Calculated properties

Calculations on a Si dangling bond (backed by two Si and one Ge) near the interface of HfO2/SiO2 on Si0.75Ge0.25(001) strained to Si (0.4 Å into the Si0.75Ge0.25 from interface 1, the upper (001) face of Si0.75Ge0.25 against SiO2, total charge 0, reaction: Si-H + H2O → Si-OH + H2) with r2SCAN+rVV10 (remark: one path at one site in one model; the products have a lower arrangement; not checked against measurements) yield a FS energy vs. lone neutral passivated center and H2O(g) of -0.35 eV.